DFT results

crystal	symmetry	theory	result
monoclinic K$_3$SbO$_4$	P2/c	DFT-r2SCAN	pressure coefficient of the band gap dE_g/dP 93.9 meV/GPa; calculated band gap volume deformation potential -5.21 eV; calculated volume deformation potential of the minimum direct band gap -5.75 eV; modulus of hydrostatic compression 55.6 GPa
cubic BiIrTe	P2$_1$3	DFT-r2SCAN	pressure coefficient of the band gap dE_g/dP 22.2 meV/GPa; calculated band gap volume deformation potential -2.66 eV; calculated volume deformation potential of the minimum direct band gap -0.82 eV; modulus of hydrostatic compression 120 GPa
orthorhombic ferrous sulfate (FeSO$_4$)	Pnma	r2SCAN+U	pressure coefficient of the band gap dE_g/dP -13.8 meV/GPa; calculated band gap volume deformation potential 1.01 eV; calculated volume deformation potential of the minimum direct band gap 1.01 eV; log-log slope of magnetic moment versus volume 0.05; modulus of hydrostatic compression 73.1 GPa
trigonal SrCa$_2$Te$_3$	P$\bar{3}$m1	r2SCAN+rVV10	pressure coefficient of the band gap dE_g/dP -67.9 meV/GPa; calculated band gap volume deformation potential 2.71 eV; calculated volume deformation potential of the minimum direct band gap 1.46 eV; modulus of hydrostatic compression 39.9 GPa
rhombohedral silver metavanadate (AgVO$_3$)	R$\bar{3}$	DFT-r2SCAN	pressure coefficient of the band gap dE_g/dP -17.1 meV/GPa; calculated band gap volume deformation potential 2.01 eV; calculated volume deformation potential of the minimum direct band gap 1.50 eV; modulus of hydrostatic compression 117 GPa
trigonal Cs$_2$LiRuBr$_6$	P$\bar{3}$m1	r2SCAN+rVV10	pressure coefficient of the band gap dE_g/dP -53.5 meV/GPa; calculated band gap volume deformation potential 0.94 eV; calculated volume deformation potential of the minimum direct band gap 0.94 eV; log-log slope of magnetic moment versus volume 0.18; modulus of hydrostatic compression 17.5 GPa
monoclinic YIrF$_7$	P2$_1$/c	DFT-r2SCAN	pressure coefficient of the band gap dE_g/dP -6.9 meV/GPa; calculated band gap volume deformation potential 0.38 eV; calculated volume deformation potential of the minimum direct band gap 0.33 eV; log-log slope of magnetic moment versus volume 0.04; modulus of hydrostatic compression 54.1 GPa
Sr4MnSn3O12	Im-3m	r2SCAN+U	pressure coefficient of the band gap dE_g/dP 49.7 meV/GPa; calculated band gap volume deformation potential -8.46 eV; log-log slope of magnetic moment versus volume 0.60; modulus of hydrostatic compression 170 GPa
CaRuO3	Cmcm	DFT-r2SCAN	pressure coefficient of the band gap dE_g/dP -1.0 meV/GPa; calculated band gap volume deformation potential 0.17 eV; calculated volume deformation potential of the minimum direct band gap 0.04 eV; log-log slope of magnetic moment versus volume 0.50; modulus of hydrostatic compression 173 GPa
tetragonal MgCrSi$_4$O$_{10}$	P4/ncc	r2SCAN+U	pressure coefficient of the band gap dE_g/dP -10.6 meV/GPa; calculated band gap volume deformation potential 1.25 eV; calculated volume deformation potential of the minimum direct band gap 1.28 eV; log-log slope of magnetic moment versus volume 0.06; modulus of hydrostatic compression 118 GPa
LiSr2(CN2)I3	Fd-3m	DFT-r2SCAN	pressure coefficient of the band gap dE_g/dP 8.7 meV/GPa; calculated band gap volume deformation potential -0.32 eV; calculated volume deformation potential of the minimum direct band gap -0.47 eV; modulus of hydrostatic compression 36.8 GPa
monoclinic La$_2$N$_2$Te	C2/c	DFT-r2SCAN	pressure coefficient of the band gap dE_g/dP -1.9 meV/GPa; calculated band gap volume deformation potential 0.13 eV; calculated volume deformation potential of the minimum direct band gap 0.30 eV; modulus of hydrostatic compression 70.3 GPa